DFT results

Within r2SCAN meta-GGA, hollandite titanium(IV) oxide is found to have a calculated Eg of 3.04 eV. When TiO2 (phase not stated) is measured, the band gap is 3.2 eV.
cubic Ba2ScVO6 [Fm-3m] (gap: HSE06, wavelength: 589, thickness: 500) was studied in r²SCAN+rVV10 with independent particles and HSE06's gap, where absorption reaches 1 per μm (remark: by direct transitions alone, 0.30 eV above the indirect gap), where its optical absorption edge taken at α = 1 μm⁻¹ equals 3.01 eV.